Calculated properties

Au4GeO4 [P42/n] / r2SCAN0 / theoretical band gap 2.2 eV
Ti2RuNiGe2 [#31] / HSE03 / theoretical band gap 0.0 eV